| Crystal | System | Method | Remark | log10(A / s⁻¹) for the reaction from the adsorbed state at 250 °C | log10 of the rate constant from the adsorbed state in s⁻¹ at 250 °C |
|---|---|---|---|---|---|
| Ru(0001) (clean surface) | reaction Ru(PhEt)(Et-chd) → Ru(PhEt)* + Et-chd* (Ru(PhEt)(Et-chd) = (1-ethyl-1,4-cyclohexadiene)(ethylbenzene)ruthenium) at a full inhibitor layer of aniline (bound by aniline → C6H6N* + ½ H2; 1.9 per nm²), at a gas pressure of 10 Pa, in a 1.57 nm² simulation cell | transition-state theory on r²SCAN+rVV10 | not checked against measurements; an unconfirmed saddle; the inhibitors move aside, over an unknown barrier; with estimated vibrations | 15.0 | -6.7 |
| amorphous SiO2 with 4.1 OH/nm² | reaction [C2H3O2]* + HfCl4 → Cl* + [C2H3O2]HfCl3 at a full inhibitor layer of acetic acid (bound by AcOH + OH* → C2H3O2* + H2O; 3.4 per nm²), at a gas pressure of 10 Pa, in a 1.45 nm² simulation cell | transition-state theory on r²SCAN+rVV10 | not checked against measurements; an unconfirmed saddle; one patch of a glass that a learned potential made; the slab has a lower form; with estimated vibrations | 13.1 | 1.1 |